Calculated properties

When Al2O5Si (P-1, #2) (temperature: 600) is calculated with Boltzmann equation in PET-MAD, on a structure that the potential relaxed and DFT didn't, the relative coherence contribution to the lattice thermal conductivity at 600 K (BTE, machine-learned potential) is 14.50 %, the four-phonon scattering fraction for heat-carrying phonons at 600 K (BTE, MLIP) is 4.1 %, the MLIP-BTE mean free path Λ_50 at 50% thermal conductivity accumulation at 600 K is 23.3 nm, the κ_lat (a axis, 600 K, MLIP-BTE) is 9.10 W/m-K, the MLIP-BTE κ_l ∥ b at 600 K is 10.24 W/m-K and the c-axis phonon thermal conductivity κ_ph at T = 600 K (Boltzmann transport equation, MLFF) is 10.20 W/m-K.
We ran PBEsol on the (021) surface of BS3Y4 (Cmmm, #65) and found that its work function φ is 3.01 eV.
When the (310) surface of Ac2BiO2 (Cmce, #64) is calculated with r2SCAN, the surface energy σ is 0.78 J/m^2.
When the (103) surface of GeSi5TaW2 (I4mm, #107) is calculated with r2SCAN, the surface energy σ is 2.12 J/m^2.